Simulation summary

Formula  Symmetry  System  Theory  Remark  Result
HgCd3S4  Amm2  -  r²SCANh  -  calculated energy band gap 1.60 eV
Zr3RuO  -  slab model of the (110) surface, about 9 Å thick (on the ordered crystal's own axes)  DFT (PBEsol)  -  average DOS within approximately ±0.2 eV of the Fermi level 0.789 states/eV per atom
MgMnPd6 (100) surface  I4mm  3.9 Å film  HSE06 hybrid DFT  -  E_vac − E_F 4.56 eV
AuCuIn2Te4  C2  -  vdW-DF3-opt2  -  calculated energy band gap 0.00 eV
TaWMo2 (110) surface  P4/mmm  6.7 Å film  DFT-LDA  -  E_vac − E_F 4.58 eV
WV2IrO8 (100) surface  Imm2  9.8 Å film  vdW-DF-C09  doubtful: it includes the strain energy of another functional's geometry  surface energy σ 1.43 J m-2
BiAsSe2S  C2/m  -  HSE06+D3(BJ)  -  calculated energy band gap 0.56 eV
WPt5Zn4 (101) surface  P4/mmm  11.0 Å film  DFT (PBEsol)  -  average DOS within approximately ±0.2 eV of the Fermi level 0.426 states/eV per atom